DFT results

reconstructed bare β-Si₃N₄(0001), one impact of a neutral 50 eV Ar atom, incident at 75° from the normal, on a line that passes 0.98 Å from N at the top and 1.38 Å from Si 0.6 Å below the top, slab at 0 K; r2SCAN molecular dynamics (remark: not checked against measurements; one trajectory, not a mean); N_broken (slab bonds, final) 0.00